First-principles data

Sr8HfTi7O24 (I4mm) was studied in r²SCAN, where its formation energy equals -3.47 eV/atom.